First-principles data

4H-SiC [P63mc], Al on Si's site, 4H polytype, charge 0, spin 1/2, on the hexagonal site of Si, about C1 symmetry, nucleus: C with 3 Si at 1.85 to 1.86 Å and 1 Al at 2.01 Å, with the most spin / DD-PBE0 on HSE06 geometries (remark: the cell is far too small for this state; sensitive to the k-mesh; rough, as it's sensitive to the k-mesh) / A_iso(¹³C): 6.70 MHz / dipolar ¹³C hyperfine coupling constant T (A∥ = a_iso + 2T): 10.0 MHz